{"compound": "isolated neutral V–Ag diatomic system", "system": "lowest-lying state found, measured from the free-atom dissociation limit", "method": "scalar-relativistic LDA", "remark": "not checked against measurements", "E_int at R = 0.25 Å [eV]": 11002.6, "E_int at R = 0.3 Å [eV]": 7147.1, "E_int at R = 0.35 Å [eV]": 4799.2, "E_int at R = 0.4 Å [eV]": 3351.6, "E_int at R = 0.45 Å [eV]": 2409.3, "E_int at R = 0.5 Å [eV]": 1779.3}
{"compound": "the aqueous cleavage of the Si-Si bond of SiH2(OH)-SiH2CH3 (a cluster model of carbon-doped silicon) by HF", "system": "3 further explicit waters, etchant at 1 mol/L, associative path", "method": "PBE0-D3(BJ)/SMD//B3LYP-D4", "remark": "this method missed its lab check; in ωB97M-V/SMD it lies below a neighboring minimum, so is no barrier from that side", "Gibbs activation energy ΔG‡ of TS1 measured from the separate reactants (2 H transfers with formation of the Si-F bond, 25 °C) [kJ mol⁻¹]": 58.0}
{"compound": "interstitial oxygen in amorphous indium zinc oxide (In:Zn = 2:1)", "system": "at a site where it rests at charge 0 as a peroxide ion, with O bonded to In at 2.07 Å, In at 2.37 Å, and O bonded to Zn at 2.02 Å, In at 2.26 Å, In at 2.28 Å, Fermi level at the conduction band minimum, against ½O2", "method": "HISS", "remark": "a learned potential made the glass; not checked against measurements, and a related check on crystals missed; one site in one model; includes a lasting rearrangement of the glass", "E_form, charge state -2 [eV]": -1.41}
{"compound": "surface reaction hfac(ads) + NH3(ads) → Hhfac(ads) + NH2(ads) on Rh(111)", "system": "Hhfac: hexafluoroacetylacetone (enol), hfac: hexafluoroacetylacetonate", "method": "optB88-vdW//rev-vdW-DF2", "remark": "not checked against measurements", "energy of reaction with all species adsorbed separately [eV]": 0.24}
{"compound": "Cl_ad on the Si-terminated tetragonal MoSi2(112) slab already carrying Si adatoms at an areal density of 7.3 nm⁻²", "system": "periodic surface cell of 1.24 square nanometres", "method": "optB88-vdW//rev-vdW-DF2", "remark": "the same calculation in rev-vdW-DF2 missed its lab check on clean surfaces; the surface itself rearranges; the layer rearranges into a lower form than its reference; the search may have missed a lower arrangement of the layer", "E_ads (negative if bound) [eV]": -3.57, "adsorption energy penalty vs. the clean surface (positive = weaker binding) [eV]": 0.20}
{"compound": "H-covered Si0.5Ge0.5(100) surface (2×1, 1 H on each dimer atom)", "system": "etch step (*Si)2SiH2 + H(g) → (*Si)SiH3 + *Si• (H• breaking the Si-Si back bond; once the site has reacted with 1 H2), at a site with one Si that starts bonded to H at 1.49, H at 1.49, Si at 2.35 and Si at 2.35 Å, whose 2.35 Å bond breaks, 1.22 nm² cell", "method": "RPBE//r2SCAN+rVV10", "remark": "not checked against measurements; one random arrangement of the alloy", "reaction energy ΔEr (product relative to isolated reactants) [eV]": -0.99}
{"compound": "aqueous species Ru(C2H6O2)(H2O)4³⁺", "system": "octahedral, doublet, ligand bound by 2 alcohol OH, protonated at coordinated alcohol O ×2; ligand, in any protonation state: ethylene glycol", "method": "ωB97M-V/SMD//B3LYP-D4 with 12 explicit outer waters", "total charge on the outer waters from IAO population analysis [e]": 0.93}
{"compound": "quartz (O2Si)", "space_group": "No. 154", "system": "Sb_Si", "method": "DD-RSH-CAM", "Sb–O nearest-neighbour bond length for charge +1 [Å]": 1.81, "antimony displacement from the lattice site in the +1 charge state [Å]": 0.08, "Sb–O nearest-neighbour bond length for charge 0 [Å]": 1.87, "antimony displacement from the lattice site in the 0 charge state [Å]": 0.30, "Sb–O nearest-neighbour bond length for charge -1 [Å]": 1.96, "antimony displacement from the lattice site in the -1 charge state [Å]": 0.68}
{"compound": "EtOH adsorbed on Si(111), with one H on each top Si atom", "system": "coverage 0.87 per nm², intact", "method": "r2SCAN+rVV10", "remark": "not checked against measurements", "adsorption energy E_ads (negative = exothermic) [eV]": -0.22}
{"compound": "wurtzite GaN containing 8.33 at.% lutetium relative to total cations", "system": "(0001) film, +1% biaxial strain, Ga44Lu4N48 SQS cell, homogeneous polarization switching via the h-BN-like structure", "method": "DFT-LDA", "remark": "not checked against measurements", "switching barrier Eb [meV per formula unit]": 462.7, "energy of the polarization-reversed state with respect to the starting state, for a fixed dopant arrangement [meV per formula unit]": 0.0, "ferroelectric polarization Ps along c, half of the total reversal 2P_s [μC/cm2]": 126.9}
{"compound": "surface reaction CH3CH2OH(ads) + Cl(ads) → CH3CH2O(ads) + HCl(ads) on W(110)", "method": "r2SCAN+rVV10//rev-vdW-DF2", "remark": "the same calculation in rev-vdW-DF2 missed its lab check; a lower path, on which other bonds change too, may exist", "Ea relative to separately adsorbed reactants [eV]": 1.55}
{"compound": "aqueous cleavage of the Ge-Cl bond of Ge(OH)3-Cl by HF with H3O⁺", "system": "3 more waters included explicitly, 1 mol dm⁻³ etchant with its components already associated, proceeds associatively", "method": "LC-ωPBE-D3(BJ)/SMD//B3LYP-D4", "remark": "this method missed its lab check; the change with temperature is unreliable", "log10 of the pseudo-first-order Eyring rate constant per bond in s⁻¹ at 80 °C and 1 mol/L preassociated etchant": 3.3}
{"compound": "clean GaSb (110)", "system": "reaction Sn (adatom) + Ga (top layer) → Sn (top layer) + Ga (adatom) (an adatom's exchange into the top layer), 1.58 nm² simulation cell", "method": "r2SCAN+rVV10", "Bader charge on the reacting Ga atom in the transition state [e]": 0.19, "Bader charge on the reacting Sn atom in the transition state [e]": 0.39}
{"compound": "first transition state in the aqueous cleavage of the Si-N bond of Si(NH2)3-NHSiH3 (a cluster model of silicon nitride) by HF with H3PO4", "system": "3 further explicit waters, etchant at 1 mol/L, its parts already together, associative path; at this point: Si-F forms", "method": "B3LYP-D4/C-PCM", "remark": "the vibrations don't confirm a saddle", "interatomic distance r(Si-N) for the bond to the departing group [Å]": 1.682, "imaginary-mode frequency νi (magnitude) [cm-1]": 24, "forming Si–F bond distance [Å]": 2.612, "forming bond–leaving group bond angle [degrees]": 77}
{"compound": "the gas-phase dissociation ScH(vinyl)2⁻ (rearranged) → Sc(vinyl)2 + H⁻", "method": "ωB97M-V//ωB97X-D3(BJ)", "remark": "not checked against measurements", "fragmentation energy at 0 K [eV]": 2.88}
{"compound": "the aqueous equilibrium [WO(O2)2(H2O)2] ⇌ [WO(O2)2(OH)(H2O)]⁻ + H⁺", "system": "ligand, in any protonation state: peroxide", "method": "r2SCAN-D4/SMD//B3LYP-D4 with 12 explicit outer waters", "remark": "the same calculation in ωB97M-V/SMD missed its lab check; the method's mean absolute error on like measurements is 2.6 log units", "pK_a at 25 °C": -0.2}